Calculated properties

## cubic MoSi in P213
r2SCAN meta-GGA results
lightness (L*): 72
CIELAB a*: -5
CIELAB b*: -5
C* value in CIELAB color space: 7

## monoclinic Ca2NiP2 in C2/m
r2SCAN meta-GGA results
lightness (L*): 66
CIELAB a*: -2
CIELAB b*: 2
C* value in CIELAB color space: 3

## MgPd6Sb in P4/mmm
r2SCAN meta-GGA results
lightness (L*): 83
CIELAB a*: 0.00
CIELAB b*: 4
C* value in CIELAB color space: 4

## tetragonal Ti5Zn2Ga in I4/mmm
r2SCAN meta-GGA results
lightness (L*): 79
CIELAB a*: 0.00
CIELAB b*: 4
C* value in CIELAB color space: 4

## ZrTiN2 in R-3m
r2SCAN meta-GGA results
lightness (L*): 91
CIELAB a*: -4
CIELAB b*: 32
C* value in CIELAB color space: 32

## cubic V6NiPd in Pm-3
r2SCAN meta-GGA results
lightness (L*): 86
CIELAB a*: -1
CIELAB b*: 9
C* value in CIELAB color space: 9

## tetragonal Y2Ag2Sn in P4/mbm
r2SCAN meta-GGA results
lightness (L*): 78
CIELAB a*: 2
CIELAB b*: 0.00
C* value in CIELAB color space: 2

## tetragonal CuAuGa in I4mm
r2SCAN meta-GGA results
lightness (L*): 86
CIELAB a*: 7
CIELAB b*: 12
C* value in CIELAB color space: 14

## orthorhombic Ni6GeB2 in Immm
r2SCAN meta-GGA results
lightness (L*): 80
CIELAB a*: 0.00
CIELAB b*: 6
C* value in CIELAB color space: 6

## orthorhombic BaSr2Al4 in Immm
r2SCAN meta-GGA results
lightness (L*): 71
CIELAB a*: 0.00
CIELAB b*: 0.00
C* value in CIELAB color space: 0.00

## orthorhombic MgPd5 in Cmmm
r2SCAN meta-GGA results
lightness (L*): 84
CIELAB a*: 0.00
CIELAB b*: 3
C* value in CIELAB color space: 3

## hexagonal LaAu5 in P6/mmm
r2SCAN meta-GGA results
lightness (L*): 76
CIELAB a*: 7
CIELAB b*: 6
C* value in CIELAB color space: 9

## tetragonal Mg5Ag4Sn in P4/mmm
r2SCAN meta-GGA results
lightness (L*): 93
CIELAB a*: -1
CIELAB b*: 2
C* value in CIELAB color space: 3

## hexagonal NdAuSn in P63/mmc
r2SCAN meta-GGA results
lightness (L*): 74
CIELAB a*: 1
CIELAB b*: 10
C* value in CIELAB color space: 10

## Ag7Zn5Sn in Imm2
r2SCAN meta-GGA results
lightness (L*): 90
CIELAB a*: 0.00
CIELAB b*: 0.00
C* value in CIELAB color space: 0.00

## La4SbSeS2 in P2/m
r²SCAN+rVV10 results
lightness (L*): 54
CIELAB a*: -6
CIELAB b*: -9
C* value in CIELAB color space: 11

## W2Rh2Pt in C2/c
r2SCAN meta-GGA results
lightness (L*): 82
CIELAB a*: 0.00
CIELAB b*: 0.00
C* value in CIELAB color space: 0.00

## monoclinic Ba2Zn3Al in Cm
r2SCAN meta-GGA results
lightness (L*): 76
CIELAB a*: 2
CIELAB b*: 2
C* value in CIELAB color space: 3

## orthorhombic BaAgAl2 in Cmcm
r2SCAN meta-GGA results
lightness (L*): 75
CIELAB a*: 3
CIELAB b*: -1
C* value in CIELAB color space: 3

## orthorhombic Er2Al3Ge4 in Cmce
r2SCAN meta-GGA results
lightness (L*): 83
CIELAB a*: 0.00
CIELAB b*: 1
C* value in CIELAB color space: 1

## tetragonal Zr2NbGe2 in P4/mbm
r2SCAN meta-GGA results
lightness (L*): 73
CIELAB a*: 3
CIELAB b*: 1
C* value in CIELAB color space: 3

## orthorhombic Rh5GeSi2 in Pbam
r2SCAN meta-GGA results
lightness (L*): 79
CIELAB a*: 0.00
CIELAB b*: 3
C* value in CIELAB color space: 3

## Sc2AuAl3 in R-3m
r2SCAN meta-GGA results
lightness (L*): 78
CIELAB a*: 1
CIELAB b*: 8
C* value in CIELAB color space: 9

## tetragonal LaYGa2 in P4/mmm
r2SCAN meta-GGA results
lightness (L*): 84
CIELAB a*: -2
CIELAB b*: 2
C* value in CIELAB color space: 3

## Sc4SiCBi in Cmcm
r2SCAN meta-GGA results
lightness (L*): 72
CIELAB a*: -1
CIELAB b*: 3
C* value in CIELAB color space: 3

## MgCu2Ga in Fm-3m
r2SCAN meta-GGA results
lightness (L*): 80
CIELAB a*: -7
CIELAB b*: -8
C* value in CIELAB color space: 10

## tetragonal NbZn2Ga in P4/mmm
r2SCAN meta-GGA results
lightness (L*): 73
CIELAB a*: 0.00
CIELAB b*: -2
C* value in CIELAB color space: 2

## tetragonal Zr2TaC3 in I4/mmm
r2SCAN meta-GGA results
lightness (L*): 67
CIELAB a*: -4
CIELAB b*: -3
C* value in CIELAB color space: 5

## orthorhombic Zr6Ir5Cu in Immm
r2SCAN meta-GGA results
lightness (L*): 75
CIELAB a*: 6
CIELAB b*: 13
C* value in CIELAB color space: 15

## hexagonal Ni6BP2 in P-62m
r2SCAN meta-GGA results
lightness (L*): 78
CIELAB a*: -1
CIELAB b*: -1
C* value in CIELAB color space: 1

## tetragonal Ba2MgAl7 in P-4m2
r2SCAN meta-GGA results
lightness (L*): 82
CIELAB a*: 1
CIELAB b*: -3
C* value in CIELAB color space: 3

## rhombohedral Y4Mg in R-3m
r2SCAN meta-GGA results
lightness (L*): 80
CIELAB a*: -1
CIELAB b*: 4
C* value in CIELAB color space: 4